Within DD-PBE0 on HSE06 geometries, substitutional niobium on the zirconium site neighboring an oxygen interstitial (Nb_{Zr}–O_{i}) in monoclinic zirconium(IV) oxide (space group P21/c) (charge -2, spin 1/2, about C1 symmetry, nucleus: Nb with 8 O at 2.04 to 2.39 Å, part of the defect and with the most spin) (remark: transition-metal guests' couplings missed their lab check; much of the isotropic part may be the PAW potential's error; the PAW potential put a test molecule's isotropic part far off; the orbital term is left out, and may be large) is found to have an isotropic HFCC of niobium-93 of -234 MHz.